With PBEsol, we obtain for AgNNi3 (Pm-3m) (+3% (001) biaxial strain) a DOS near E_F (about ±0.2 eV) of 1.052 states/eV per atom, a spin polarisation in the vicinity of the Fermi level of -7.51 %, a largest on-site spin moment of 0.102 μB, an E_strained − E_unstrained of 19.82 meV per atom and a half-trace of the in-plane stress tensor (compression negative) of 9.284 GPa.
With PBEsol, we obtain for Ba2CaAu (P4/mmm) (on the lattice of Ba2SrAu) a DOS near E_F (about ±0.2 eV) of 1.094 states/eV per atom, a mean carrier speed at the Fermi energy of 3.128 10⁵ m/s, a free-carrier plasma energy averaged over all directions of 3.023 eV, a Drude plasma frequency for light polarized in the basal plane of 3.056 eV, an ω_p ∥ c of 2.957 eV and a direction-averaged resistivity scaling figure of merit (ρ_0λ) of 20.37 10⁻¹⁶ Ω m².
With rSCAN, we obtain for CeFeGe3 (I4mm) (uniaxial [001] strain of -2%) (remark: doubtful: the average over energy may be far from the value at the Fermi level itself, and can even change the other way) a DOS near E_F (about ±0.2 eV) of 0.918 states/eV per atom.
With PBEsol, we obtain for C4MoTi4W (Pm) (-1.5% (001) biaxial strain) a DOS near E_F (about ±0.2 eV) of 0.314 states/eV per atom, an E_strained − E_unstrained of 7.881 meV per atom and a half-trace of the in-plane stress tensor (compression negative) of -7.745 GPa.
Calculations on CaIr2Ge2 (I4/mmm) with LDA+SOC yield a DOS near E_F (about ±0.2 eV) of 0.292 states/eV per atom.
With r²SCAN, we obtain for BiSe (Fm-3m) a DOS near E_F (about ±0.2 eV) of 0.746 states/eV per atom and a mean carrier speed at the Fermi energy of 9.936 10⁵ m/s.
Calculations on AlBaPd2 (Pmmn) with HSE12s+SOC (remark: doubtful) yield a DOS near E_F (about ±0.2 eV) of 0.327 states/eV per atom.
Calculations on GeSi2Zr (I4/mmm) (using the ZrGa2Ge cell parameters) with LDA yield a DOS near E_F (about ±0.2 eV) of 0.523 states/eV per atom and a mean carrier speed at the Fermi energy of 5.726 10⁵ m/s.
Calculations on Ca2LaSi6 (P6/mmm) with r²SCAN (remark: doubtful) yield a DOS near E_F (about ±0.2 eV) of 0.582 states/eV per atom.
Calculations on Fe3Zn (P-6m2) with r²SCAN+rVV10 yield a DOS near E_F (about ±0.2 eV) of 0.737 states/eV per atom and a mean carrier speed at the Fermi energy of 2.904 10⁵ m/s.
Calculations on Al2RhRu (Fm-3m) (using the RuNiAl2 cell parameters) with LDA (VWN) yield a DOS near E_F (about ±0.2 eV) of 0.280 states/eV per atom and a mean carrier speed at the Fermi energy of 8.276 10⁵ m/s.
With TM, we obtain for SrMgYWO6 (Cm) a DOS near E_F (about ±0.2 eV) of 0.527 states/eV per atom.
Calculations on InLiSn (F-43m) with PBEsol yield a DOS near E_F (about ±0.2 eV) of 0.422 states/eV per atom, a mean carrier speed at the Fermi energy of 11.31 10⁵ m/s, a free-carrier plasma energy averaged over all directions of 8.037 eV and a direction-averaged resistivity scaling figure of merit (ρ_0λ) of 9.054 10⁻¹⁶ Ω m².
Calculations on CoSi (Pnma) with PBEsol yield a DOS near E_F (about ±0.2 eV) of 0.596 states/eV per atom.
Calculations on SrAu2GaSn (Imm2) with PBEsol+D3 yield a DOS near E_F (about ±0.2 eV) of 0.464 states/eV per atom.
Calculations on LaFe2C2 (I4/mmm) (+1.5% biaxial strain in the (001) plane) with revTPSS yield a DOS near E_F (about ±0.2 eV) of 0.662 states/eV per atom.